Simulation summary

When TiGaSb [Fdd2] is calculated with PET-OMat-S (machine-learned potential), the mean atomic volume is 18.8 Å³/atom.

We ran DFT (LDA) on a two-dimensional (2D) nanosheet of TiSSe [P3m1, No. 156] (1 layer) and found that its formation energy per atom is -1.31 eV/atom.

When Ag on the Hg site (AgHg) (site 3 of 3) in ordered Hg0.5Zn0.5S [P3m1, No. 156] (1 in 9) is calculated with DFT-PBEsol, the lattice parameter a is 3.929 Å, the c-axis length is 19.75 Å, the doped-site bond distance d_avg, averaged over the 4 nearest neighbours is 2.427 Å and the change in average atomic volume is -1.012 %.

When the (100) surface of ZrMoTe8 [P422] (6.6 Å film) is calculated with DFT-PBE, the mean nearest-neighbour distance is 2.800 Å, the slab thickness d between the centres of the outermost atoms is 4.397 Å and the minimum distance between any two atoms is 2.781 Å.

When a neutral interstitial H atom (H_i) in In2AlP2Sb [I4mm, No. 107] (30-atom cell, from the pure elements) is calculated with DFT-PBE, the formation energy is -0.19 eV.

We ran HSE06@PBE on a sheet of BiSbTe3 [C2/m] (2 layers) and found that its calculated E_gap is 0.69 eV.

When CuAu-ordered Al0.5Ga0.5As is calculated with DFT-PBEsol, the K0 is 71 GPa.

When a (001) film of RuCoSi2 (about 9 Å thick) is calculated with r2SCAN+SOC, the electron work function is 4.46 eV.